First-principles data

Compound & Symmetry & System & Theory & Remark & Isotropic ⁶⁷Zn hyperfine coupling a [MHz] & Axial ⁶⁷Zn hyperfine coupling b (A∥ = a + 2b) [MHz] \\
\hline
diamond cubic Si & No. 227 & zinc–nickel complex (Zn$_{Si}$–Ni$_{i}$), charge 0, spin 1, about C3v symmetry, nucleus: Zn with 4 Si at 2.26 to 2.52 Å and 1 Ni at 2.30 Å, part of the defect, 2.3 Å from the atom with the most spin & PBEsol on HSE06 geometries & the ground state is unsure; the isotropic part lacks core polarization & -1.60 & -3.25 \\
wurtzite ZnO & - & silver–tin complex (Ag$_{Zn}$–Sn$_{Zn}$), charge +2, spin 1/2, about C1 symmetry, nucleus: Zn with 4 O at 1.96 to 1.98 Å, 3.44 Å from the atom with the most spin & hybrid DFT (HSE06) & the isotropic part lacks core polarization & -6.02 & -0.66 \\
zinc-blende GaP & F-43m & Zn on Ga's site next to Zn on Ga's site, charge -1, spin 1/2, about C2v symmetry, nucleus: Zn with 4 P at 2.35 to 2.39 Å, part of the defect, 2.39 Å from the atom with the most spin, mean of 2 alike & PBEsol on HSE06 geometries & probably depends on the cell's size; the isotropic part lacks core polarization & -4.53 & 2.52 \\
rutile GeO$_2$ & - & zinc dopant on a germanium site (Zn$_{Ge}$), charge +1, spin 3/2, about C2h symmetry, nucleus: Zn with 6 O at 1.95 to 2.06 Å, part of the defect, 2.06 Å from the atom with the most spin & hybrid DFT (HSE06) & the isotropic part lacks core polarization & -28.1 & -7.43 \\